Computed values

compound, space group, method, calculated band gap [eV]
AcAsS, #11, HSE06 hybrid DFT, 0.00
ScRhIr2Au2, #12, r2SCAN meta-GGA, 0.00
NaY11Zr3TcO24, #1, HSE06 hybrid DFT, 2.39
BeZnGe2As4, #121, HSE06 hybrid DFT, 0.49
PtHf3Ti12O32, #5, HSE06 hybrid DFT, 3.56
Y4In2Se7, #12, r2SCAN+rVV10, 0.87
Mo20FeSi42, P2, r2SCAN meta-GGA, 0.18
NaSn2O3(OH)3, Cm, HSE06 hybrid DFT, 4.51
RbTi4TaO2N4, #194, r2SCAN+rVV10, 0.00
Mo3ZnSi5, #178, r2SCAN meta-GGA, 0.00
TaReO6, #67, HSE06 hybrid DFT, 2.96
calcium-ferrite-type CaGa2O4, -, G0W0 with spin-orbit coupling, 5.65